Simulation summary

rev-vdW-DF2 gives the band of the antisymmetric Si-H stretch of SiH3 bonded to Si (one mode per cell) at the reacting site after the step Si2H6(g) → Si2H5* + H* (at two bonded surface atoms (bare Ge and bare Ge)) on otherwise hydrogen-covered silicon (110) face (1.3 nm² cell) (remark: not checked against measurements; the product may have lower forms) an infrared intensity (per cell, field normal to the surface) of 1.9 km/mol.

r2SCAN+rVV10 gives the band of the antisymmetric N-C stretch of CH3 bonded to N (mixed with the rock of CH3 bonded to N; skeletal bend at Ru bonded to N and 9 Ru; one mode per cell) at the reacting site before the step NMe2* + H* → HNMe2 (earlier: HNMe2 dissociates at a bond to H) on Ru(0001) (clean) (1.0 nm² cell) (remark: not checked against measurements) an infrared intensity (per cell, field normal to the surface) of 0.0 km/mol.

rev-vdW-DF2 predicts that the band of the symmetric N-H stretch of weakly hydrogen-bonded NH2 bonded to Si (3 modes per cell) at the reacting site before the step N-H* + Si(nPr)Cl3 → N-Si(nPr)Cl2* + HCl on β-Si3N4(0001) surface terminated with 6.0 NH2 and 6.0 NH per nm² (1.5 nm² cell) (remark: not checked against measurements) has an infrared intensity (per cell, field normal to the surface) of 0.1 km/mol.

DFT (PBEsol) gives the band of the twist of CH2 bonded to C and Si (mixed with the rock of CH3 bonded to C; the lower in wavenumber of 2 such; one mode per cell) at the reacting site after the step O-H* + Si(nPr)(OMe)3 → O-Si(nPr)(OMe)2* + MeOH on a-SiO2 surface at a coverage of 4.1 OH/nm² (1.5 nm² cell) (remark: not checked against measurements; one small patch, and a learned potential made the glass; the product may have lower forms) an infrared intensity (per cell, field normal to the surface) of 1.9 km/mol.

rev-vdW-DF2 gives the band of the bend of CH bonded to two C (mixed with the bend of OH bonded to two Al and Hf; the 5th highest in wavenumber of 7 such; one mode per cell) at the reacting site after the step O-H* + Hf(MeCp)2Me(OMe) → O-Hf(MeCp)2(OMe)* + CH4 on hydroxylated α-Al2O3(0001) with a bridging OH density of 15.3 nm⁻² (1.4 nm² cell) (remark: not checked against measurements; the product may have lower forms) an infrared intensity (per cell, field normal to the surface) of 3.3 km/mol.

r2SCAN+rVV10 gives the band of the symmetric Si-C stretch of CH3 bonded to Si (one mode per cell) at the reacting site after the step O-H* + SiMe3(NMe2) → O-SiMe3* + HNMe2 on hydroxylated (0001) face of wurtzite-phase ZnO with bridging OH at an areal density of 5.6 nm⁻² (1.1 nm² cell) (remark: not checked against measurements; the slab has an unscreened polarization field; the product may have lower forms) an infrared intensity (per cell, field normal to the surface) of 0.0 km/mol.

r2SCAN+rVV10 predicts that the band of the rock of NH3 bonded to Ga (mixed with the rock of NH2 bonded to Ga; wag of NH2 bonded to Ga; the lower in wavenumber of 2 such; 5 modes per cell) on GaN(0001), with NH2 on three in four of the top Ga atoms and NH3 on the rest (1.0 nm² cell) (remark: not checked against measurements; the slab has an unscreened polarization field) has an infrared intensity (per cell, field normal to the surface) of 8.6 km/mol.

rev-vdW-DF2 gives the band of the Si-H stretch of SiH bonded to two C and Si (2 modes per cell) at the reacting site before the step CH3(g) + H* → CH4(g) (at a surface Si atom) on H-covered 3C-SiC(001)-2×1 (1.5 nm² cell) (remark: not checked against measurements) an infrared intensity (per cell, field normal to the surface) of 23 km/mol.

DFT (PBEsol) predicts that the band of the C-H stretch of CH3 bonded to N (the 3rd highest in wavenumber of 3 such; 2 modes per cell) at the reacting site after the step N-H* + Hf(NEtMe)4 → N-Hf(NEtMe)3* + HNEtMe on AlN(10-10) slab with a single H adsorbed on every top-layer N and a single NH2 on every top-layer Al (0.9 nm² cell) (remark: not checked against measurements; the product may have lower forms) has an infrared intensity (per cell, field normal to the surface) of 6.2 km/mol.

r2SCAN+rVV10 gives the band of the rock of CH3 bonded to C (mixed with the rock of CH2 bonded to C and N; the 3rd highest in wavenumber of 3 such; one mode per cell) at the reacting site after the step O-H* + Hf(NEtMe)4 → O-Hf(NEtMe)3* + HNEtMe on Ge(100)-(2×1) with 0.5 ML OH and 0.5 ML H (one of each on every dimer, OH all on one side of the row) (1.3 nm² cell) (remark: not checked against measurements; this method's intensities are noisy on Si and Ge, and weak ones by twofold or more; the product may have lower forms) an infrared intensity (per cell, field normal to the surface) of 0.1 km/mol.

DFT (PBEsol) predicts that the band of the torsion of OH bonded to Hf (mixed with the bend of OH bonded to Hf; the higher in wavenumber of 2 such; one mode per cell) at the reacting site after the step O-H* + HfI4 → O-HfI3* + HI on hydroxylated m-HfO2(-111) surface (OH coverage: 2.3 nm⁻² terminal, 2.3 nm⁻² bridging) (1.3 nm² cell) (remark: not checked against measurements; the product may have lower forms; rough, from few k-points) has an infrared intensity (per cell, summed over both in-plane directions) of 35 km/mol.

DFT (PBEsol) predicts that the band of the bend of GeH bonded to three Si (mixed with the bend of GeH bonded to two Ge and Si; 2 modes per cell) on Si0.5Ge0.5(100), with OH on each dimer's Si and H on its Ge, on alternate sides of the row (1.2 nm² cell) (remark: not checked against measurements; one random arrangement of the alloy; rough, from few k-points) has an infrared intensity (per cell, summed over both in-plane directions) of 340 km/mol.